- Sc14MgZr intermetallic (Amm2, #38): DFT-r2SCAN formation energy 0.06 eV per atom
- LaFeNi4 intermetallic (P-6m2, #187): DFT-r2SCAN formation energy -0.17 eV per atom [experiment: LaFeNi4 (CaCu5 type, P6/mmm): formation enthalpy -129.7 kJ/mol, or -0.224 eV/atom (298 K, calorimetry)]
- CrK2O12Te3 (C2/m, #12): DFT-r2SCAN formation energy -1.47 eV per atom
- BrCaSTl (R3m, #160): r²SCAN+rVV10 formation energy -1.66 eV per atom
- Na2Ca3PaSe6 (sodium calcium protactinium selenide) (C2/m, #12): r²SCAN+rVV10 formation energy -1.95 eV per atom
- MoS6Se2W3 (P3m1, #156): r²SCAN+rVV10 formation energy -0.85 eV per atom
- Co3Zn2 (R-3m): DFT-r2SCAN formation energy 0.04 eV per atom
- RbNdSnBr6 (rubidium neodymium tin bromide) (P312, #149): r²SCAN+rVV10 formation energy -1.65 eV per atom
- HfZn3 (Cmcm): DFT-r2SCAN formation energy -0.24 eV per atom
- Ni7Ga3 intermetallic (C2/m, #12): DFT-r2SCAN formation energy -0.30 eV per atom
- Zr3Ni12Ga intermetallic (P4/mmm, #123): DFT-r2SCAN formation energy -0.38 eV per atom
- HIO6Sr2 (P1, #1): DFT-r2SCAN formation energy -1.75 eV per atom
- Ca2Mg2Cu3 intermetallic (C2/m, #12): DFT-r2SCAN formation energy -0.05 eV per atom
- KTl3Ce2Se6 (potassium thallium cerium selenide) (C2/m, #12): r²SCAN+rVV10 formation energy -1.28 eV per atom
- Cs3ErY2S6 (cesium erbium yttrium sulfide) (C2/m, #12): r²SCAN+rVV10 formation energy -2.18 eV per atom
- YbRhIn4 (Pmma): DFT-r2SCAN formation energy -0.53 eV per atom
- K2TaF7 (potassium tantalum fluoride) (Pnma, #62): DFT-r2SCAN formation energy -3.46 eV per atom
- Pd3Au3Ga2 (P-62m): DFT-r2SCAN formation energy -0.37 eV per atom
- NiZnGe (nickel zinc germanide) (P4/nmm, #129): DFT-r2SCAN formation energy -0.16 eV per atom
- CaCo4Zn8 (I4/mmm): DFT-r2SCAN formation energy -0.13 eV per atom
- Fr2GdAgCl6 (Fm-3m): r²SCAN+rVV10 formation energy -2.19 eV per atom
- Ca6ZnIn3 (P21/m): DFT-r2SCAN formation energy -0.42 eV per atom
- AcCrSbO6 (Cc): r²SCAN+U formation energy -2.49 eV per atom
- B2GaNb4P (P-6m2, #187): DFT-r2SCAN formation energy -0.74 eV per atom